Simulation summary

KAuAl$_{2}$Te$_{3}$Se (I4$_{1}$/acd) | HSE06 hybrid DFT | theoretical band gap 2.37 eV